Crystal, Symmetry, System, lab value, Theory, Remark, Result
Hf2N2S, No. 139, -, -, SevenNet-l3i5 (machine-learned potential), -, mean atomic volume 20.1 Å^3/atom
ordered ZnS0.5Se0.5, No. 156, -, -, PBEsol, -, E − E(R3m) 3.29 meV per atom
MgCN2, No. 166, -, -, PET-OMAD-S (machine-learned potential), -, mean atomic volume 10.8 Å^3/atom
rhombohedral BaTiO3, No. 160, +0.8% isotropic strain within the (0001) plane, -, rigid-ion Morse (force field), doubtful, elastic strain energy 1.874 meV per atom; average in-plane stress (σxx + σyy)/2 (tensile > 0) 2.901 GPa
La2Hf2O7, No. 12, -, "La2Hf2O7 (amorphous): optical gap = 5.18 eV (film, indirect, as-grown, transmittance Tauc plot)", HSE06, -, computed bandgap 5.63 eV
FrRb2Ag3Sb2, No. 166, -, -, PBEsol, -, incompressibility 20 GPa
beta-Al2TiO5, No. 63, -, -, r2SCAN, -, longest Ti bond length in the first coordination shell 2.142 Å
TaNi2As2, No. 164, -, -, HSE06, -, DOS within ~0.2 eV of EF 0.300 states/eV per atom
ZnLaSn, No. 139, -, -, PBEsol, -, frequency of the lowest Γ-point optical mode (negative values denote imaginary frequencies) 31.15 1/cm; ab-plane electron-phonon resistivity at 300 K 84.40 μΩ·cm; c-axis ρe-ph at 300 K 128.9 μΩ·cm; electron-phonon coupling strength λ 0.648; electronic MFP λe (T = 300 K) 3.266 nm
FePtNi, No. 107, -, -, HSE06, doubtful: it relaxed to a cell whose proportions differ from the given one's by over 8%, stiffness matrix element C13 164.4 GPa; stiffness matrix element C33 236.1 GPa; stiffness matrix element C44 115.8 GPa; maximum spin magnetic moment on a single atom 3.535 Bohr magnetons; VRH Poisson's ratio 0.308; vL (polycrystal) 4.858 km/s
ordered Mg0.5Zn1.5Pt, No. 191, -, -, HSE06, -, mean atomic volume 16.4 Å^3/atom
IrRh3Cu, No. 8, -, -, LDA (VWN), -, DOS within ~0.4 eV of EF 1.176 states/eV per atom